| Compound | System | Theory | Remark | Result |
|---|---|---|---|---|
| the reaction CH3CH2I* → CH3CHI* + H* on Ru(0001) precovered with 5.9 CH3 per nm² | 1.02 nm² cell | harmonic transition-state theory on RPBE//rev-vdW-DF2 | the barrier may be too high, as the path starts above the reactants' lowest state | log10 of the forward rate constant in s⁻¹ (200 °C) -2.4; log10 of the forward rate constant in s⁻¹ (300 °C) 0.1; log10 of the forward rate constant in s⁻¹ (400 °C) 1.9 |
| the reaction Ir(CH2CHCHCH2)(Cp)* + O* → Ir(cyclo[CCHCHCHCH])(CH2CHCHCH2)* + OH* on Ir(211) precovered with 7.7 O per nm² | 1.82 nm² cell | harmonic transition-state theory on optB88-vdW//rev-vdW-DF2 | the same calculation in rev-vdW-DF2 missed its lab check on clean surfaces' barriers; may be too fast, as any rise to the separated fragments isn't counted | log10 of the forward rate constant in s⁻¹ (200 °C, per site at unit coverages) 3.2; log10 of the forward rate constant in s⁻¹ (300 °C, per site at unit coverages) 4.8; log10 of the forward rate constant in s⁻¹ (400 °C, per site at unit coverages) 6.0 |
| *Rh(CH2CHCH2) → *Rh(CH2CHCH) + *H over Rh(100) | - | harmonic transition-state theory on r2SCAN+rVV10//rev-vdW-DF2 | the same calculation in rev-vdW-DF2 missed its lab check on barriers | log10 of the forward rate constant in s⁻¹ (200 °C) 10.3; log10 of the forward rate constant in s⁻¹ (300 °C) 10.8; log10 of the forward rate constant in s⁻¹ (400 °C) 11.1; log10 of the backward rate constant in s⁻¹ (300 °C, per site at unit coverages) 8.3 |